r2SCAN on r2SCAN+rVV10 geometries predicts that an O atom (in C5MoO5; bonded to C; accepting an H bond from O; one of 4 alike) of the adsorbed product of the step Mo(CO)6 → Mo(CO)5* + CO on α-cristobalite SiO2(101) with 4.9 single silanols per nm² (coverage 0.61 per nm²) (remark: the product may have lower forms) has an initial-state Bader charge of O (no core hole) of -1.18 e, a q_Bader(O) with the core hole (hole charge included) of -0.71 e, an adsorbate's uptake of Bader electrons in response to core ionisation (overstates the charge transfer) of 0.07 and a peak-to-peak variation of the initial-state oxygen 1s shift among like atoms of 0.11 eV.
HSE06 on r2SCAN geometries gives a Ga atom (bonded to 5 O; to 6 O without the defect; 3.98 Å from the defect) at an O vacancy holding two H (charge 0; as two H on metals; the missing O was bonded to 3 Ga; nearest metals Ga at 1.8 Å, Ga at 2.0 Å, Ga at 2.4 Å, Ga at 2.8 Å and Zn at 3.2 Å) in amorphous mixed oxide of indium, gallium and zinc in the atomic proportions 1:4:1 (remark: such values missed their lab check; a learned potential made the glass) a ⁷¹Ga quadrupolar coupling constant C_Q of 14.7 MHz.
HSE06 hybrid DFT predicts that a Ge-on-Ga substitution in zinc-blende gallium monophosphide [F-43m] (remark: a lower state may be missing; a charge may not be stable; this method missed its lab check on levels) has a PL FWHM (300 K, hole capture, initial charge 0) of 0.28 eV.
HSE06 (partly with r2SCAN force constants) + T-matrix and Boltzmann transport gives Br on N's site in wurtzite GaN [P63mc] (charge +2, no free-carrier scattering, 1e20 defects/cm³, 300 K, relaxation-time approximation) (remark: the same calculation in r2SCAN missed its lab check on dopants that give free carriers; the defect's scattering is probably a little low) a phonon frequency f_50 at 50% of the accumulated κ_ph of 1.7 THz and a MFP at the 50% point of the phonon thermal conductivity accumulation function of 1300 nm.
harmonic transition-state theory on r2SCAN+rVV10//rev-vdW-DF2 predicts that the formation of Al(N(CH3)2)* and H* from AlH(N(CH3)2)* on the CoAl(110) surface terminated by Al and Co atoms (remark: the same calculation in rev-vdW-DF2 missed its lab check on barriers; the slab's lower magnetic state isn't used) has a log10 of the reverse rate coefficient in s⁻¹ per surface site at 300 °C, for unit coverages of the reacting species of 12.0.
HSE06-D3(BJ)//r2SCAN+rVV10 predicts that the reaction InCl3(CO)* + 3 H* (on O) → In vacancy holding 3 H + InCl3(CO)(g) at a top In atom (originally bonded to 5 O) on clean bixbyite In2O3(111) (lateral cell area of 1.78 nm²) (remark: not checked against measurements; a state may be metastable; the last uptake includes an O atom's return to its site) has an energy to desorb the etch product of 2.61 eV.
PBE0-D3(BJ)//ωB97X-D3(BJ) predicts that the gas-phase dissociative ionization e⁻ + Cu(OMe) → Cu + OCH3⁺ (rearranged) + 2 e⁻ (remark: not checked against measurements) has a 0 K thermochemical threshold energy of 9.60 eV.
optB88-vdW//PBE0-D3(BJ) gives the gas-phase reaction MoHCp(CO)3 → MoH(CO)3 + Cp (remark: not checked against measurements) a Δ_rH(298 K) of 458.6 kJ mol⁻¹.
RPBE//r2SCAN+rVV10 gives the reaction HCl(g) → Cl(surface) + 1/2 H2(g) on RuAl(110) slab, initially bare, with Cl surface coverage of 12.0 atoms per square nanometre (lateral cell area of 1.00 nm²) (remark: r2SCAN+rVV10 missed its lab check; a rebuilt layer, which a real surface needn't reach; r2SCAN+rVV10's magnetism here may be an artefact) an avg. reaction energy, zero to current coverage of -0.56 eV.
r2SCAN+rVV10 on rev-vdW-DF2 geometries gives an ordered monolayer of the carboxylic acid C3H6O2 (R-COOH → RCOO* + ½ H2, R = ethyl) on bare (100) surface of TiN (3.74 molecules/nm², 1 per cell) (remark: not checked against measurements) a reaction energy per molecule relative to the uncoated surface and gas-phase molecules (negative = favorable) of -2.62 eV and a work function of the surface without the monolayer of 2.80 eV.
PBE0-D3(BJ)//ωB97X-D3(BJ) gives the gas-phase oxidative addition Ir(C2H4)Cp + SiH2Cl2 → IrH(SiHCl2)(C2H4)Cp (remark: the same calculation in ωB97M-V missed its lab check on transition metals' reaction enthalpies) a Δ_rH(298 K) of -275.7 kJ mol⁻¹.
harmonic transition-state theory on rev-vdW-DF2 predicts that the reaction Ni(iPr-dad)* → Ni(CH3CH(CH3)NCHCHNC(CH3)CH3)* + H* on Al/Ni-terminated NiAl(110) (iPr-dad: 1,4-diisopropyl-1,4-diazabutadiene) (remark: this method missed its lab check on barriers) has a log10 of the forward rate constant in s⁻¹ at 200 °C of 5.0, a log10 of the forward rate constant in s⁻¹ at 300 °C of 6.2, a log10 of the forward rate constant in s⁻¹ at 400 °C of 7.0 and a log10 of the reverse rate coefficient in s⁻¹ per surface site at 300 °C, for unit coverages of the reacting species of 6.1.
rev-vdW-DF2 gives Al/Sc-terminated Al3Sc(111) with one Al atom 4.9 Å below the surface replaced by Cl a Cl height above the topmost atoms of the clean surface of -4.65 angstrom, a displacement Δr of Cl from its nominal lattice site of 0.38 angstrom, a Cl–Sc nearest-neighbour distance of 2.69 angstrom, a Cl–Al nearest-neighbour distance of 2.88 angstrom, a QTAIM charge of Cl of -0.95 e and a maximum host-atom displacement of 0.29 angstrom.
transition-state theory on optB88-vdW//r2SCAN+rVV10 predicts that bis(ethylcyclopentadienyl)ruthenium adsorbed on a full inhibitor layer of ethanol (bound by EtOH → C2H5O* + ½ H2; 5.9 per nm²) on clean (110) surface of molybdenum (lateral cell area: 1.54 nm²) (remark: not checked against measurements; with estimated vibrations) has an Arrhenius parameter E_a of molecular desorption at 250 °C of 0.72 eV, a log10 of the first-order rate constant for molecular desorption in s⁻¹ at 150 °C of 9.6, a log10 of the first-order rate constant for molecular desorption in s⁻¹ at 250 °C of 11.3 and a log10 of the first-order rate constant for molecular desorption in s⁻¹ at 350 °C of 12.4.
rev-vdW-DF2 gives the surface reaction CH4_ads → CH3_ads + H_ads on single-crystal Rh(111) (remark: not checked against measurements) a Δ_rE for separately adsorbed species of -0.05 eV.
PBE0-D3(BJ) gives gaseous BiCl2(NCO) a dipole moment of 4.57 D, an orbital energy of the HOMO of -8.77 eV, a computed E_LUMO − E_HOMO of 6.53 eV, an E_ZPE of 39.6 kJ mol⁻¹, a standard molar entropy at 298 K of 393 J/(mol K) and a calculated harmonic wavenumber of the strongest IR absorption band of 2312 cm⁻¹.
CCSD(T)//PBE0-D3(BJ) gives the gas-phase reaction Al(CH3CH(CH2)CH3)2(CH3) → Al(CH3CH(CH2)CH3)(CH3)2 + CH3CHCH2 (remark: the same calculation in ωB97M-V missed its lab check on main-group barriers) an enthalpy of activation at 298 K for a single step of 152.3 kJ mol⁻¹.
PBE0-D3(BJ)//ωB97X-D3(BJ) predicts that the gas-phase ion-pair formation e⁻ + GeF2Cl2 → GeF2Cl⁺ + Cl⁻ + e⁻ (remark: not checked against measurements) has a 0 K thermochemical threshold energy of 9.79 eV.
DD-r2SCAN gives the B–Mg complex (B_Al–Mg_Al) in 2H-aluminium nitride (ground-state structure at each charge state q) (remark: not checked against measurements) a relaxation volume in charge state 0 of 0.5 Å^3, a slope of the defect formation energy versus biaxial strain in the (001) plane (tensile positive) for charge state 0 of -50 meV/%, a lowest slope of formation energy vs. tensile strain among defect orientations, uniaxial stress along [100], charge 0 of -50 meV/% and a strain derivative of the defect formation energy for uniaxial stress along [100] (tensile strain positive), charge state 0, maximum over defect orientations of 47 meV/%.
optB88-vdW//rev-vdW-DF2 gives the surface reaction HCO_ads → CO_ads + H_ads on single-crystal W(110) (remark: the same calculation in rev-vdW-DF2 missed its lab check) an activation energy (E_a) relative to the adsorbed reactant state of 0.96 eV.
r2SCAN ΔSCF gives the N–vacancy complex (N_As–Vac_As) in ZB gallium monoarsenide (charge +1, atom: N with 4 Ga at 1.97 to 2.11 Å, part of the defect) (remark: such values missed their lab check; one k-point can split like atoms by about 0.3 eV) a N 1s core-level shift with respect to N_As in the 0 charge state of 0.35 eV, an initial-state component of the N 1s XPS chemical shift, referenced to nitrogen substituting for arsenic in the 0 charge state of 0.36 eV and a core-hole screening contribution to the N 1s binding-energy shift with respect to substitutional N_As with charge 0 of -0.01 eV.
PBE0-D3(BJ)//ωB97X-D3(BJ) gives the gas-phase dissociative electron attachment e⁻ + GeF → Ge + F⁻ (remark: not checked against measurements; an atom's spin-orbit lowering may be too small) a 0 K thermochemical threshold energy of 1.96 eV.
HSE06 hybrid DFT gives a Mo-on-Hf substitution in monoclinic hafnium(IV) oxide (spin-1/2 center with charge -3 and roughly C1 symmetry) (remark: this charge is never the stable one) a total spin population on the Hf atoms of -0.12 electrons, a total spin population on the Mo atoms of 1.00 electrons and a total spin population on the O atoms of 0.12 electrons.
DFT (PBEsol) gives an interstitial N atom in cubic boron monoarsenide (in the most stable geometry along its diffusion pathway) (remark: a rival form or path lies close; not checked against measurements) a V_rel (q = -1, E_F = VBM) of 11.2 Å^3 and a defect relaxation volume in charge state -1 at E_F = E_CBM of 12.4 Å^3.
optB88-vdW//rev-vdW-DF2 predicts that the surface reaction CH3CH(CH)NC(CH3)N_ads → CH3CH(C)NC(CH3)N_ads + H_ads on single-crystal Co(0001) (remark: the same calculation in rev-vdW-DF2 missed its lab check) has an activation energy (E_a) relative to the adsorbed reactant state of 0.57 eV.
PBEsol on HSE06 geometries gives As on Si's site next to Zn on Si's site in diamond cubic Si [Fd-3m] (charge 0, spin 1/2, about Cs symmetry, nucleus: Zn with 3 Si at 2.34 to 2.42 Å and 1 As at 2.45 Å, part of the defect, 2.41 Å from the atom with the most spin) a zinc-67 nuclear quadrupole coupling constant (NQCC) of -21.4 MHz and a spin-up minus spin-down electron count in the atom's Voronoi cell of 0.086 electrons.
r2SCAN on HSE06 geometries predicts that an O vacancy defect in C-type yttrium sesquioxide (charge +1, spin 1/2, about C1 symmetry, nucleus: Y with 5 O at 2.17 to 2.27 Å, 4.23 Å from the atom with the most spin) has a spin-up minus spin-down electron count in the atom's Voronoi cell of 0.172 electrons.
DFT (PBEsol) predicts that amorphous W48Si12N40 (melt-quenched) (remark: a learned potential made the glass) has a typical distance from Si to the nearest atom of the same element of 2.85 angstrom, a typical distance from Si to its nearest N neighbor of 1.80 angstrom, a typical distance from Si to its nearest W neighbor of 2.52 angstrom, a typical distance from N to the nearest atom of the same element of 2.64 angstrom, a typical distance from N to its nearest W neighbor of 2.00 angstrom and a typical distance from W to the nearest atom of the same element of 2.68 angstrom.
DFT (PBEsol) predicts that Ga- and Nb-codoped o-ZrO2 (Pca2₁), Ga at 6.25% and Nb at 6.25% of the cation sublattice (no applied stress, one SQS realization with cell contents Zr28Ga2Nb2O64) has a tr(ε^S)/3 (static, relative) of 27.8, an ε_a at fixed strain (static, long axis) of 22.6, a static relative permittivity ε_r along the b axis at constant strain of 30.7 and a clamped static relative permittivity along the polar axis c of 30.2.
scalar-relativistic r2SCAN predicts that a two-atom system of uncharged Co and Cs in free space (lowest state found, a positive value means Cs is the positive end of the dipole) has a dipole moment at a separation of 1.3 Å of -0.51 D, a dipole moment at a separation of 1.4 Å of -0.39 D, a dipole moment at a separation of 1.5 Å of -0.14 D, a dipole moment at a separation of 1.6 Å of 0.22 D, a dipole moment at a separation of 1.8 Å of 5.15 D and a dipole moment at a separation of 2 Å of 5.75 D.
ωB97M-V/SMD//B3LYP-D4 gives transition state 1 of the Si(NH2)2(OH)-NHSiH3 + NH2O⁻ reaction in water (Si-N cleavage, silicon nitride cluster model) (3 further explicit waters, etchant at 1 mol/L, associative path; at this point: Si-O forms) a bond order (Wiberg) of the Si–N linkage to the departing fragment of 0.74, a partial charge on the central Si from IAO population analysis of 1.75 e, an IAO charge on the leaving N of -1.18 e and a Wiberg bond index of the forming Si–O bond of 0.19.
r2SCAN-D4//ωB97X-D3(BJ) gives the gas-phase reaction e + MnO3Cl → MnO3⁺ + Cl + 2e with rearrangement of the fragment ion (remark: not checked against measurements; the double hybrid and the other functionals disagree) a 0 K thermochemical threshold energy of 14.19 eV.